Calculated properties

formula, symmetry, system, functional, volume [A^3/atom]
SnCdO₃, No. 155, -1.5% biaxial strain in the (0001) plane, MACE-MPA-0 (machine-learned potential), 13.2